Calculated properties

## trigonal Hf5Zr3C8 (space group P3m1, no. 156), Ta dopant on a Zr site (Ta_Zr) (site 2 of 3), 1 in 9
DFT-PBEsol results
remark: doubtful
density of electronic states g(E) within roughly 0.4 eV on either side of the Fermi level: 0.210 states/eV per atom

## SrWGaO5 (space group C2/c), Nb substituting for W, 1 in 4
DFT-PBEsol results
density of electronic states g(E) within roughly 0.4 eV on either side of the Fermi level: 0.306 states/eV per atom

## La6IrP2Se3 (space group P-1)
SG4 results
density of electronic states g(E) within roughly 0.4 eV on either side of the Fermi level: 0.498 states/eV per atom

## BiInNi2O6 (space group R3), neutral Ni vacancy (site 1 of 2), 40-atom cell
DFT-HSE06 results
density of electronic states g(E) within roughly 0.4 eV on either side of the Fermi level: 0.217 states/eV per atom

## Nb6WRh (space group Pm-3), Mo substituting for W, 1 in 4
DFT-PBEsol results
density of electronic states g(E) within roughly 0.4 eV on either side of the Fermi level: 1.011 states/eV per atom

## orthorhombic La2Zn6SiGe (space group Amm2, no. 38)
DFT-PBEsol results
density of electronic states g(E) within roughly 0.4 eV on either side of the Fermi level: 0.286 states/eV per atom
Voigt–Reuss–Hill shear modulus: 56.93 GPa
modulus of elasticity (Hill average): 140.1 GPa
max. Γ phonon freq. (computed cell): 327.6 1/cm
energy of mixing ΔE_mix (reference states: LaZn3Si and LaZn3Ge, both in space group I4mm): -0.004 meV per atom
polycrystalline Poisson's ratio ν (Hill average): 0.231

## cubic CuPtSb (space group F-43m, no. 216), neutral Pt vacancy (V_Pt), 24-atom cell
TM results
density of electronic states g(E) within roughly 0.4 eV on either side of the Fermi level: 0.495 states/eV per atom

## trigonal Nb2TiSiC4 (space group P3m1, no. 156), neutral C vacancy (V_C) (next to 4 Nb), 32-atom cell
revTPSS results
density of electronic states g(E) within roughly 0.4 eV on either side of the Fermi level: 0.363 states/eV per atom

## triclinic Pd2Pt (space group P-1, no. 2)
DFT-r2SCAN results
density of electronic states g(E) within roughly 0.4 eV on either side of the Fermi level: 1.608 states/eV per atom

## trigonal UV2O6 (space group P-31m, no. 162)
MVS results
remark: doubtful
density of electronic states g(E) within roughly 0.4 eV on either side of the Fermi level: 0.495 states/eV per atom
spin polarization near E_F: 97.99 %
max. atomic spin moment m_s: 1.348 Bohr magnetons

## triclinic MoVS3Se (space group P1, no. 1)
DFT-r2SCAN results
density of electronic states g(E) within roughly 0.4 eV on either side of the Fermi level: 0.506 states/eV per atom

## FeNi2InC (space group P4/mmm), neutral In vacancy, 30-atom cell
HISS results
remark: not the ground state
density of electronic states g(E) within roughly 0.4 eV on either side of the Fermi level: 0.273 states/eV per atom
spin polarization near E_F: 2.61 %
total magnetic moment per cell: 17.05 Bohr magnetons
max. atomic spin moment m_s: 3.167 Bohr magnetons

## trigonal NbSnPtS6 (space group P3m1, no. 156), neutral interstitial Sn (Sn_i), 36-atom cell
DFT-HSE06 results
density of electronic states g(E) within roughly 0.4 eV on either side of the Fermi level: 0.159 states/eV per atom

## monoclinic Zr2Ti3V3N4 (space group Pm, no. 6), C dopant on a N site (C_N) (next to 2 Ti and 4 V), 1 in 8
HSE12 results
density of electronic states g(E) within roughly 0.4 eV on either side of the Fermi level: 0.317 states/eV per atom

## NbPd2 (space group Immm), In substituting for Nb, 1 in 9
r2SCAN+SOC results
density of electronic states g(E) within roughly 0.4 eV on either side of the Fermi level: 0.634 states/eV per atom

## tetragonal Nb2PtRh5 (space group P4/mmm, no. 123), far pair
rev-vdW-DF2 results
remark: doubtful: the average over energy may be far from the value at the Fermi level itself, and can even change the other way
density of electronic states g(E) within roughly 0.4 eV on either side of the Fermi level: 0.602 states/eV per atom

## tetragonal TaNbCo3Al3 (space group P4mm, no. 99)
DFT-r2SCAN results
remark: doubtful: a missing or small moment may come from starting with too little spin, or none
density of electronic states g(E) within roughly 0.4 eV on either side of the Fermi level: 0.774 states/eV per atom

## ScAgGe (space group P-62m)
DFT-PBEsol results
density of electronic states g(E) within roughly 0.4 eV on either side of the Fermi level: 0.249 states/eV per atom

## tetragonal Sc2NbPt9 (space group P4/mmm, no. 123)
r2SCAN+rVV10 results
density of electronic states g(E) within roughly 0.4 eV on either side of the Fermi level: 0.377 states/eV per atom

## orthorhombic MnMoPtNi (space group Pmmm, no. 47)
DFT-PBEsol results
remark: doubtful
density of electronic states g(E) within roughly 0.4 eV on either side of the Fermi level: 0.884 states/eV per atom
spin polarization near E_F: -10.19 %
max. atomic spin moment m_s: 1.994 Bohr magnetons
magnetocrystalline anisotropy energy (MAE, easy axis positive): 0.206 meV per atom
uniaxial magnetocrystalline anisotropy constant K_u (positive for easy axis): 2.560 MJ/m³
orbital contribution to the magnetic moment of the most magnetic element: 0.035 Bohr magnetons

## tetragonal Hf4MnRh3 (space group P4/mmm, no. 123), Ni dopant on a Rh site (Ni_Rh) (next to 8 Hf and 6 Rh), 1 in 12
DFT-r2SCAN results
density of electronic states g(E) within roughly 0.4 eV on either side of the Fermi level: 0.623 states/eV per atom

## monoclinic Hf3Pt2PdZnIn2 (space group Cm, no. 8)
DFT-HSE06 results
density of electronic states g(E) within roughly 0.4 eV on either side of the Fermi level: 0.249 states/eV per atom

## monoclinic Nb2Ti3C5 (space group C2/m, no. 12), neutral Nb antisite on the Ti site (Nb_Ti) (site 1 of 2), 30-atom cell
DFT-HSE06 results
density of electronic states g(E) within roughly 0.4 eV on either side of the Fermi level: 0.240 states/eV per atom

## PtZn2Al (space group P63/mmc), neutral Pt-on-Zn antisite, 32-atom cell
HISS results
density of electronic states g(E) within roughly 0.4 eV on either side of the Fermi level: 0.206 states/eV per atom

## monoclinic Y4SiSbTe2 (space group P2/m, no. 10), P dopant on a Te site (P_Te) (site 2 of 2), 25% P
r2SCAN+D3(BJ) results
density of electronic states g(E) within roughly 0.4 eV on either side of the Fermi level: 0.198 states/eV per atom

## cubic tellurium (space group Pm-3m, no. 221)
r2SCAN+rVV10 results
density of electronic states g(E) within roughly 0.4 eV on either side of the Fermi level: 0.562 states/eV per atom

## A15 Ti3Pt, Y dopant on a Pt site (Y_Pt), 1 in 8
DFT-HSE06 results
density of electronic states g(E) within roughly 0.4 eV on either side of the Fermi level: 0.730 states/eV per atom

## orthorhombic Au9CuAg2 (space group Cmmm, no. 65)
DFT-HSE06 results
density of electronic states g(E) within roughly 0.4 eV on either side of the Fermi level: 0.226 states/eV per atom
energy of mixing ΔE_mix (reference states: Au3Cu and Au3Ag, both in space group P4/mmm): 12.58 meV per atom

## TaNb3Ga2 (space group Amm2)
DFT-r2SCAN results
density of electronic states g(E) within roughly 0.4 eV on either side of the Fermi level: 0.815 states/eV per atom
energy of mixing ΔE_mix (reference states: Nb2Ga and Ta2Ga, both in space group I4/mmm): -0.100 meV per atom

## L12 TiRh3
DFT-PBEsol results
density of electronic states g(E) within roughly 0.4 eV on either side of the Fermi level: 0.889 states/eV per atom

## cubic CaAu2In (space group Fm-3m, no. 225), neutral Ca antisite on the Au site (Ca_Au), 32-atom cell
DFT-HSE06 results
density of electronic states g(E) within roughly 0.4 eV on either side of the Fermi level: 0.342 states/eV per atom

## Y6Zn5Sn (space group C2/m), In substituting for Zn (site 2 of 3), 1 in 10
WC results
density of electronic states g(E) within roughly 0.4 eV on either side of the Fermi level: 0.734 states/eV per atom